DFT-r2SCAN run on Ag at the Σ5 symmetric tilt GB in bcc Mo with boundary plane (210) and tilt axis [001], solute in place of Mo, solute density per area 1.13 nm⁻² finished: minimum Ag–Mo separation = 2.87 Å, Bader charge on the silver solute = -0.51 e, additional expansion perpendicular to the boundary plane vs. the clean boundary = 0.02 Å
r2SCAN+rVV10 run on single Ag atom adsorbed on a free-standing 1H-MoS2 monolayer containing one substitutional Re at one Mo site, transition state for permeation through the layer finished: shortest Ag–Mo interatomic distance = 2.62 Å, energy required to deform the sheet = 6.95 eV